[DFT (r2SCAN)] amorphous InGaZnO4 of low density (5.24 g/cm³), O atom (bonded to 1 In, 1 Ga and 1 Zn; to 1 In, 1 Ga and 2 Zn without the defect; 3.37 Å from the defect) at an O vacancy holding two H (charge +2; as one H on metal and a hydroxyl; the missing O was bonded to 2 In and 1 Ga; nearest metals Ga at 1.8 Å, In at 2.3 Å, In at 2.4 Å, Ga at 3.2 Å and In at 3.4 Å) (remark: such values missed their lab check; a learned potential made the glass): NQCC C_Q for ¹⁷O = 3.63 MHz, quadrupolar asymmetry parameter ηQ = 0.29